Simulation summary

* slab model of the orthorhombic Pca21 ZrO2 (101) surface (free-standing, 10 cation layers), polar c axis, bare surfaces, positive and negative faces defined by the polarization before relaxation: r2SCAN+rVV10 (remark: not checked against measurements; the film left that phase as it relaxed, and what it became depends on the search) mean nearest-neighbor cation–anion distance in cation layer 1 from the polarization's positive face 2.074 angstrom, mean nearest-neighbor cation–anion distance in cation layer 2 from the polarization's positive face 2.142 angstrom, mean nearest-neighbor cation–anion distance in cation layer 3 from the polarization's positive face 2.143 angstrom, mean nearest-neighbor cation–anion distance in cation layer 4 from the polarization's positive face 2.147 angstrom, mean nearest-neighbor cation–anion distance in cation layer 5 from the polarization's positive face 2.147 angstrom, mean nearest-neighbor cation–anion distance in cation layer 6 from the polarization's positive face 2.147 angstrom
* a free-standing (100) film of 6 cation layers cut from antipolar orthorhombic (Pbca) HfO2, indexed on a 10.0 × 5.2 × 5.0 Å cell, with 2 HCl taken up on each face per 26 Å² cell: r2SCAN+rVV10 (remark: not checked against measurements) bond length averaged over cation layer 1 as counted from each of the two surfaces 2.204 angstrom, bond length averaged over cation layer 2 as counted from each of the two surfaces 2.130 angstrom, bond length averaged over cation layer 3 as counted from each of the two surfaces 2.132 angstrom